First-principles data

A missing hafnium atom in ordered Hf₀.₅Zr₀.₅O₂ (#7) (net magnetization 0 μB (q = 0), 1 μB (q = -1)) was studied in HSE06 + one-dimensional multiphonon theory (remark: the same atoms are lower as another defect; a lower electronic state was found; the carrier changes its orbital on the way; one vibration describes it poorly; the host also self-traps holes; other routes probably dominate; such values missed their lab check badly, and real capture can be far faster), where its direct multiphonon capture cross-section at 300 K (hole capture at charge -1) equals 2.9e-20 cm², its direct multiphonon capture cross-section at 450 K (hole capture at charge -1) equals 1.3e-18 cm², its direct multiphonon capture coefficient at 300 K (hole capture at charge -1) equals 2.2e-13 cm³/s and its activation energy of the capture cross-section near 300 K (hole capture at charge -1) equals 0.29 eV.